Simulation summary

Within PBEsol on r2SCAN geometries, beryllium on the titanium sublattice at the γ_us configuration for (10-10) slip by 1/3[-12-10] in Ti in P63/mmc, no. 194 (remark: not checked against measurements) is found to have a segregation energy at the site closest to the fault plane (negative = bound) of 0.383 eV and a minimum segregation energy among sites near the fault, negative if attractive of -0.123 eV.
Within r²SCAN, In replacing Os at the I_2 fault, (0001) plane, in Os in P63/mmc, no. 194 (remark: not checked against measurements; the reference site may not be converged) is found to have a segregation energy at the site closest to the fault plane (negative = bound) of -1.014 eV.
Within RPBE on rescaled rev-vdW-DF2 geometries, Cu in place of one Al atom 2.9 Å below the Al-terminated NiAl(100) surface (remark: the same calculation in rev-vdW-DF2 missed its lab check on pure metals) is found to have a segregation energy E_seg with respect to the same type of site at a depth of 5.7 Å (negative if this site is favoured) of -0.22 eV.
Within PBEsol on rescaled r2SCAN geometries (VASP), interstitial Li atom at an intrinsic stacking fault (ISF) on (111) in InAs in F-43m, no. 216 (charge +1) (remark: not checked against measurements; uncertain by about 0.005 eV from the potential step across the fault) is found to have a minimum segregation energy over sites in the planar fault, for the side of the polar fault on which the defect has the lower energy, negative if bound to the fault of 0.120 eV and a dopant segregation energy at the most favorable site near the fault, taken from the side of the polar fault with the lower dopant energy, negative values meaning segregation is favored of -0.002 eV.